SnMn2MgO6 in R3, no. 146, fluorine-on-oxygen substitution (site 1 of 2), 1 of 24 replaced by DFT (LDA) → net spin magnetic moment per cell 33 μ_B, largest local magnetic moment (spin contribution) 4.684 μ_B
Ga8PAs4Sb3 in R3m, no. 160, neutral missing antimony atom (site 2 of 3), supercell size: 48 atoms by r2SCAN+D3(BJ) (remark: doubtful) → net spin magnetic moment per cell 0.375 μ_B, largest local magnetic moment (spin contribution) 0.050 μ_B
GaS in R-3m, no. 166, vanadium-on-sulfur substitution, dopant: V, 25% by optPBE-vdW (remark: doubtful: the cell isn't fully relaxed) → net spin magnetic moment per cell 1.625 μ_B, largest local magnetic moment (spin contribution) 1.496 μ_B
LaCsS2 in R-3m, no. 166, arsenic-on-sulfur substitution, 1 of 14 replaced by vdW-DF-cx → net spin magnetic moment per cell 0.999 μ_B, largest local magnetic moment (spin contribution) 0.305 μ_B
VZnO3 in Cmcm, no. 63, chlorine-on-oxygen substitution (4-fold site), 1 of 18 replaced by DFT-PBEsol → net spin magnetic moment per cell 6.95 μ_B, largest local magnetic moment (spin contribution) 0.998 μ_B
CsRbAuP in Amm2, neutral Au vacancy, 32-atom cell by DFT-r2SCAN (remark: doubtful: the moment doesn't fit the electron count, so bands are partly filled on this k-mesh) → net spin magnetic moment per cell 0.777 μ_B, largest local magnetic moment (spin contribution) 0.155 μ_B
Th3P4-type Hf3N4, manganese-on-hafnium substitution, dopant: Mn, 8.33% by DFT-PBEsol (remark: doubtful: the moment doesn't fit the electron count, so bands are partly filled on this k-mesh) → net spin magnetic moment per cell 3.222 μ_B, largest local magnetic moment (spin contribution) 3.005 μ_B
chalcopyrite InCuS2, zirconium-on-copper substitution, 1 of 8 replaced by GAM (remark: doubtful: the moment doesn't fit the electron count, so bands are partly filled on this k-mesh) → net spin magnetic moment per cell 1.972 μ_B, largest local magnetic moment (spin contribution) 1.033 μ_B